First-principles data

Task: estimate the PBEsol ΔSCF on r2SCAN+rVV10 geometries result for a surface Ti atom (bonded to 5 O, and to O of the adsorbate; 1.3 Å below the adsorbate-free surface's top heavy atom) beside reacted MoO2Cl2 (split into ClMoO2 (on O and Ti) and Cl (on Ti)) on bare TiO₂ rutile (110) surface (surface concentration Γ = 0.87 nm⁻²) (remark: its lab check passed, but had no case like this; its calibration, in a metal, may not carry over; other products may be lower; less sure for a transition metal in a compound).
Answer: core-level Ti 2p3/2 binding energy (from the vacuum level of the adsorbate-free surface, calibrated to one measured line) 463.60 eV

Task: estimate the r2SCAN ΔSCF on r2SCAN+rVV10 geometries result for a surface Ti atom (bonded to 3 N, and to 2 O of the adsorbate; 0.9 Å above the adsorbate-free surface's top heavy atom) beside intact adsorbed RuO4 on TiN(111), with a full layer of NH in the places of the next N (coverage 1.08 per nm²) (remark: its lab check passed, but had no case like this; an idealized termination; its calibration, in a metal, may not carry over; a bond of the surface opens).
Answer: core-level Ti 2p3/2 binding energy (from the Fermi level, calibrated to one measured line) 455.74 eV

Q: What does PBEsol ΔSCF on r2SCAN+rVV10 geometries give for a surface Ti atom (bonded to 8 Si, and to Cl of the adsorbate; 0.1 Å above the adsorbate-free surface's top heavy atom; one of 2 alike) beside intact adsorbed WCl5 on clean (001)-oriented C54 TiSi₂ surface (surface concentration Γ = 0.64 nm⁻²) (remark: its lab check passed, but had no case like this; the thin slab distorts; the surface is metastable, as it has a lower form; its calibration, in a metal, may not carry over; at best metastable, as a reacted form is lower)?
A: The core-level Ti 2p3/2 binding energy (from the Fermi level, calibrated to one measured line) is 454.00 eV.